Calculated properties

1. titanium molybdenum manganese silicide (TiMoMn2Si2) (Pmc21, orthorhombic): DFT (r2SCAN) net magnetization 0.7 μB/atom
2. CdAlSbTe (R3m, rhombohedral), light: sun, lifetime: 1, gap: HSE06, bands: semilocal: AMSET (on r2SCAN's bands) electron mobility in the cell 1166.5 cm²/(V s), hole mobility (μh) of the cell's absorber 158.9 cm²/(V s)